First-principles data

One impact of a neutral 25 eV F atom on (100)-oriented Si slab with a 2×1 reconstruction and every dimer atom singly terminated by Br (normal incidence, impact parameter 0.93 Å to Br (2.1 Å above the top) and 0.70 Å to Si (at the top), slab at 0 K, at the instant of peak force on the projectile) was studied in r2SCAN (remark: not checked against measurements; one trajectory, not a mean), where its E_pot − E_pot(slab at rest, projectile at ∞) equals 13.04 eV.

An O atom (bonded to 1 In and 2 Ga; 3.03 Å from the defect) at an O vacancy (charge +2; the missing O was bonded to 3 Ga; nearest metals Ga at 2.1 Å, Ga at 2.4 Å, Ga at 2.5 Å, In at 3.2 Å and Ga at 3.3 Å) in amorphous indium-gallium oxide (1:2 In:Ga) was studied in HSE06 on r2SCAN geometries (remark: such values missed their lab check; a learned potential made the glass), where its ¹⁷O NMR quadrupolar coupling parameter C_Q equals 5.77 MHz.

Selenium substituting for oxygen (Se_O) in tetragonal lead titanium oxide (space group P4mm) (site 1b, first coordination shell 1 × Ti, average site–Ti distance 1.76 Å) was studied in HSE06 (remark: the host's gap is unsure), where its (+1/0) defect level above the top of the valence band equals 0.72 eV and its (+1/0) defect level below the bottom of the conduction band equals 2.39 eV.

Within r2SCAN, an O vacancy with added F near the interface of amorphous HfO2 on amorphous Al2O3 (1.9 Å into the amorphous HfO2 from interface 1) (remark: one site in one model; the defect moves or rebonds away from this site; a lower structure may be missing; a nearby site is lower; a lower state of another sort isn't counted; not checked against measurements) is found to have an energy to release F to an interstitial site 5.2 Å into amorphous HfO2, Fermi level at the VBM of amorphous HfO2 of 0.16 eV and a fluorine binding energy with respect to interstitial F 5.2 Å into amorphous HfO2 (positive = bound), Fermi level in the middle of the amorphous HfO2 band gap of 0.16 eV.

Within r2SCAN on HSE06 geometries, a phosphorus–tin defect pair (P_Si–Sn_Si) in quartz (silicon dioxide) (space group P3_221) (charge 0, spin 1/2, about C1 symmetry, nucleus: O with 1 P at 1.49 Å and 1 Sn at 2.17 Å, 2.17 Å from the atom with the most spin) (remark: in a test radical the isotropic part was over 25% off the all-electron value) is found to have an isotropic ¹⁷O hyperfine constant A_iso of -150 MHz and an A_dip(¹⁷O) (A∥ = A_iso + 2A_dip) of -19.6 MHz.

MgZnO2 in space group Pmc2₁ with 3.12% W substitution on the Mg sublattice, 6.6×10²⁰ cm⁻³ (ordered alloy, periodic neutral dopants, undoped r2SCAN lattice parameters, site sym. m, w/o SOC) was studied in LAK on r2SCAN geometries (remark: not checked against measurements; another form is close in energy, and other methods may prefer it), where its band velocity renormalization v/v_undoped at the Fermi surface (corrected for Brillouin-zone folding) equals 0.94, its spectral weight of the unfolded band at the Fermi surface equals 88 %, its tungsten admixture in the band at the Fermi energy equals 6.4 % and its site-projected band weight at the Fermi surface (replaced atom, before doping) equals 0.3 %.

Within PBE0-D3(BJ)/SMD//B3LYP-D4 with 12 explicit outer waters, the aqueous half-reaction [Sn(C6H4O2)(OH)4]²⁻ + 2 H⁺ + 2 e⁻ ⇌ [Sn(C6H4O2)(OH)2]²⁻ + 2 H2O (ligand, in any protonation state: catecholate) (remark: the method's mean absolute error on like measurements is 0.19 V) is found to have a standard reduction potential vs. SHE of -0.11 V.

Within HSE06, Sr on La's site next to a vacancy of O in hexagonal La2O3 (space group P-3m1) (charge 0, spin 1/2, on the O site with 6 La at a mean 2.73 Å, about Cs symmetry, nucleus: Sr with 6 O at 2.38 to 2.87 Å, part of the defect, 5.65 Å from the atom with the most spin) is found to have a N_f↑ − N_f↓ in the atom's PAW sphere of 0.001 electrons.

An O atom (bonded to 3 Ga; 3.32 Å from the defect) at interstitial H (charge -1; as H on metal; nearest metals Ga at 1.5 Å, Ga at 2.5 Å, Ga at 2.8 Å, Ga at 3.2 Å and Ga at 3.4 Å) in amorphous Ga2O3 (a-Ga2O3) was studied in LAK on r2SCAN geometries (remark: such values missed their lab check; a learned potential made the glass; usually not the lowest form at this charge), where its ¹⁷O NMR quadrupolar coupling parameter C_Q equals 5.46 MHz.

Within PW6B95-D3(BJ)//ωB97X-D3(BJ), the gas-phase addition Mo((CH3)3CN)2Cl2 + HCl → Mo((CH3)3CNH)((CH3)3CN)Cl3 (remark: not checked against measurements) is found to have a Δ_rH(298 K) of -69.9 kJ/mol.

Within r2SCAN+rVV10, a loss peak (mostly the B-F stretch of F bonded to B) in the infrared difference spectrum (after less before, reacting groups only, field normal to the surface, 20 cm-1 line width) of the step F* + BF2* → BF3 (earlier: BF3 dissociates at its bond to F) on clean Mo(110) (1.1 nm² per periodic cell) (remark: such values missed their lab check in r2SCAN+rVV10; the product may have lower forms) is found to have a vibrational frequency in the harmonic approximation of 1210 cm^-1.

A lithium–lithium defect pair (Li_Ga–Li_i) in wurtzite gallium(III) nitride (space group P6_3mc) (charge 0, spin 1/2, about Cs symmetry, nucleus: N with 3 Ga at 1.94 to 1.97 Å and 1 Li at 1.96 Å, with the most spin) was studied in HSE06, where its l = 1 component of the spin population in the atom's PAW sphere equals 0.501 electrons.